Calculated properties

Q: What does DFT (r2SCAN) give for the point defect Pt_Ru (5-fold site) in orthorhombic LaRu2Sb2 in Cmme (substitution level 1/12)?
A: The substitution energy is -1.33 eV.

Q: What does vdW-DF-cx give for K substituting for Na in Cs2NaLi3As2 in Pm (1 in 4) (remark: doubtful: it includes the strain energy of another functional's geometry)?
A: The substitution energy is 0.24 eV.

Task: estimate the TM result for the point defect Mn_Ir (site 1 of 3) in orthorhombic Ge3Ir4La2Ti in C222 (substitution level 1/12) (remark: doubtful: it includes the strain energy of another functional's geometry).
Answer: substitution energy 0.98 eV

Task: estimate the DFT (PBEsol) result for the point defect Li_Pd in hexagonal Al3PdZr2 in P6_3/mmc (substitution level 1/6).
Answer: substitution energy 1.95 eV

Q: What does DFT (PBEsol) give for the point defect Zn_Ga in hexagonal GaInS3 in P6_1 (substitution level 1/6)?
A: The substitution energy is 1.45 eV.

Q: What does DFT (PBEsol) give for the point defect Hg_Au (next to 4 Ag and 8 Au) in tetragonal Ag4Au5 in I4/mmm (substitution level 1/15) (remark: doubtful)?
A: The substitution energy is 0.21 eV.

Task: estimate the DFT (PBEsol) result for the point defect Mg_Pb in trigonal LaPbPd in P31m (substitution level 1/9).
Answer: substitution energy 0.43 eV

Q: What does hybrid DFT (HSE06) give for the point defect P_O (4-fold site) in hexagonal Ba4O9Ta2 in P6_3/m (substitution level 1/18)?
A: The substitution energy is 5.29 eV.

Q: What does OFR2 give for the point defect Sb_Sn (site 2 of 2) in tetragonal NbPd12Sn3 in P4/mmm (substitution level 1/6) (remark: doubtful: it includes the strain energy of another functional's geometry)?
A: The substitution energy is 0.67 eV.

Q: What does DFT (PBEsol) give for the point defect Ag_Sr in orthorhombic Ca2N4SrW in Pmn2_1 (substitution level 1/4)?
A: The substitution energy is 4.74 eV.

Q: What does r2SCAN+SOC give for Sb substituting for Sc in ScZrS in P4/nmm (1 in 8)?
A: The substitution energy is 1.63 eV.

Task: estimate the N12 result for the point defect Sn_Te in tetragonal CdCu2GeTe4 in I-42m (substitution level 1/16) (remark: doubtful: it includes the strain energy of another functional's geometry).
Answer: substitution energy 1.26 eV